Simulation summary

[r2SCAN] Sc3TiNi4 (space group No. 123): abs. cross section per particle volume (small sphere in water, 400–700 nm) = 16 μm²/μm³, abs. cross section per particle volume (small sphere in water, 700–1350 nm) = 9.2 μm²/μm³
[r2SCAN] Sr2Au2Ga3 (space group No. 12): abs. cross section per particle volume (small sphere in water, 400–700 nm) = 24 μm²/μm³, abs. cross section per particle volume (small sphere in water, 700–1350 nm) = 5.2 μm²/μm³
[r2SCAN] Lu5Ir3 (space group No. 193): abs. cross section per particle volume (small sphere in water, 400–700 nm) = 13 μm²/μm³, abs. cross section per particle volume (small sphere in water, 700–1350 nm) = 4.0 μm²/μm³
[r2SCAN] Zr6Co2Rh (space group Immm): abs. cross section per particle volume (small sphere in water, 400–700 nm) = 12 μm²/μm³, abs. cross section per particle volume (small sphere in water, 700–1350 nm) = 3.9 μm²/μm³
[r2SCAN] HfRhSi (space group Pnma): abs. cross section per particle volume (small sphere in water, 400–700 nm) = 13 μm²/μm³, abs. cross section per particle volume (small sphere in water, 700–1350 nm) = 3.9 μm²/μm³
[r2SCAN] DyNiGa4 (space group No. 63): abs. cross section per particle volume (small sphere in water, 400–700 nm) = 12 μm²/μm³, abs. cross section per particle volume (small sphere in water, 700–1350 nm) = 4.0 μm²/μm³
[r2SCAN] ScCoPtSn (space group No. 216): abs. cross section per particle volume (small sphere in water, 400–700 nm) = 13 μm²/μm³, abs. cross section per particle volume (small sphere in water, 700–1350 nm) = 2.0 μm²/μm³
[r2SCAN] silver subfluoride (Ag2F) (space group No. 164): abs. cross section per particle volume (small sphere in water, 400–700 nm) = 31 μm²/μm³, abs. cross section per particle volume (small sphere in water, 700–1350 nm) = 5.6 μm²/μm³
[r2SCAN] Zr3Zn2Ga4 (space group No. 12): abs. cross section per particle volume (small sphere in water, 400–700 nm) = 12 μm²/μm³, abs. cross section per particle volume (small sphere in water, 700–1350 nm) = 5.2 μm²/μm³
[r2SCAN] Zr4NS5 (space group No. 12): abs. cross section per particle volume (small sphere in water, 400–700 nm) = 20 μm²/μm³, abs. cross section per particle volume (small sphere in water, 700–1350 nm) = 5.5 μm²/μm³
[r²SCAN+rVV10] indium(I) selenide (space group No. 164): abs. cross section per particle volume (small sphere in water, 400–700 nm) = 12 μm²/μm³, abs. cross section per particle volume (small sphere in water, 700–1350 nm) = 6.5 μm²/μm³
[r2SCAN] Y2Al2SnSi (space group No. 38): abs. cross section per particle volume (small sphere in water, 400–700 nm) = 12 μm²/μm³, abs. cross section per particle volume (small sphere in water, 700–1350 nm) = 4.5 μm²/μm³
[r2SCAN] Ba3Bi4O12 (space group No. 229): abs. cross section per particle volume (small sphere in water, 400–700 nm) = 9.9 μm²/μm³, abs. cross section per particle volume (small sphere in water, 700–1350 nm) = 32 μm²/μm³
[r2SCAN] Mg2NiRhSb2 (space group No. 72): abs. cross section per particle volume (small sphere in water, 400–700 nm) = 14 μm²/μm³, abs. cross section per particle volume (small sphere in water, 700–1350 nm) = 12 μm²/μm³
[r2SCAN] Li3Al2 (space group No. 166): abs. cross section per particle volume (small sphere in water, 400–700 nm) = 8.0 μm²/μm³, abs. cross section per particle volume (small sphere in water, 700–1350 nm) = 9.5 μm²/μm³
[r2SCAN] Ba2Pt3Ga5 (space group No. 72): abs. cross section per particle volume (small sphere in water, 400–700 nm) = 23 μm²/μm³, abs. cross section per particle volume (small sphere in water, 700–1350 nm) = 5.4 μm²/μm³
[r2SCAN] SrMg2Pd2 (space group I4/mmm): abs. cross section per particle volume (small sphere in water, 400–700 nm) = 29 μm²/μm³, abs. cross section per particle volume (small sphere in water, 700–1350 nm) = 4.8 μm²/μm³
[r2SCAN] ScHfPTe (space group R3m): abs. cross section per particle volume (small sphere in water, 400–700 nm) = 15 μm²/μm³, abs. cross section per particle volume (small sphere in water, 700–1350 nm) = 6.9 μm²/μm³
[r²SCAN+rVV10] indium(III) telluride (space group No. 164): abs. cross section per particle volume (small sphere in water, 400–700 nm) = 9.5 μm²/μm³, abs. cross section per particle volume (small sphere in water, 700–1350 nm) = 2.7 μm²/μm³
[r2SCAN] SrMgAgZn (space group No. 160): abs. cross section per particle volume (small sphere in water, 400–700 nm) = 35 μm²/μm³, abs. cross section per particle volume (small sphere in water, 700–1350 nm) = 6.9 μm²/μm³
[r2SCAN] La2Ag3Zn4Al (space group P-4m2): abs. cross section per particle volume (small sphere in water, 400–700 nm) = 26 μm²/μm³, abs. cross section per particle volume (small sphere in water, 700–1350 nm) = 4.9 μm²/μm³
[r2SCAN] Sr2CuAu2 (space group C2/m): abs. cross section per particle volume (small sphere in water, 400–700 nm) = 30 μm²/μm³, abs. cross section per particle volume (small sphere in water, 700–1350 nm) = 8.3 μm²/μm³
[r2SCAN] CoGe4 (space group No. 152): abs. cross section per particle volume (small sphere in water, 400–700 nm) = 6.7 μm²/μm³, abs. cross section per particle volume (small sphere in water, 700–1350 nm) = 2.0 μm²/μm³
[r2SCAN] CaZn2Ga2 (space group I4/mmm): abs. cross section per particle volume (small sphere in water, 400–700 nm) = 14 μm²/μm³, abs. cross section per particle volume (small sphere in water, 700–1350 nm) = 8.0 μm²/μm³
[r2SCAN] Ti3Co2Ag (space group No. 123): abs. cross section per particle volume (small sphere in water, 400–700 nm) = 11 μm²/μm³, abs. cross section per particle volume (small sphere in water, 700–1350 nm) = 6.3 μm²/μm³
[r2SCAN] Mg6AuGa (space group I4/mmm): abs. cross section per particle volume (small sphere in water, 400–700 nm) = 7.9 μm²/μm³, abs. cross section per particle volume (small sphere in water, 700–1350 nm) = 1.7 μm²/μm³
[r2SCAN] MgPd2Si (space group Pnma): abs. cross section per particle volume (small sphere in water, 400–700 nm) = 22 μm²/μm³, abs. cross section per particle volume (small sphere in water, 700–1350 nm) = 6.0 μm²/μm³
[r2SCAN] SrPd2Sb (space group R-3m): abs. cross section per particle volume (small sphere in water, 400–700 nm) = 30 μm²/μm³, abs. cross section per particle volume (small sphere in water, 700–1350 nm) = 4.9 μm²/μm³
[r2SCAN] Sr3Mg8Zn3 (space group No. 71): abs. cross section per particle volume (small sphere in water, 400–700 nm) = 22 μm²/μm³, abs. cross section per particle volume (small sphere in water, 700–1350 nm) = 3.7 μm²/μm³
[r²SCAN+rVV10] Li4Sr3Sb4 (space group No. 71): abs. cross section per particle volume (small sphere in water, 400–700 nm) = 4.6 μm²/μm³, abs. cross section per particle volume (small sphere in water, 700–1350 nm) = 1.4 μm²/μm³
[r2SCAN] Pd5Cu4Au4 (space group No. 87): abs. cross section per particle volume (small sphere in water, 400–700 nm) = 20 μm²/μm³, abs. cross section per particle volume (small sphere in water, 700–1350 nm) = 4.5 μm²/μm³
[r2SCAN] SrCu3Ge (space group No. 129): abs. cross section per particle volume (small sphere in water, 400–700 nm) = 25 μm²/μm³, abs. cross section per particle volume (small sphere in water, 700–1350 nm) = 5.9 μm²/μm³